Computed values

CaIr2Ge2 (Fmmm) was studied in MS-PBEl, where its cell volume per atom equals 17.9 Å³ per atom. Within DFT-PBEsol, Pb4 S3 Se1 (#139) is found to have an enthalpy of formation of -0.54 eV per atom.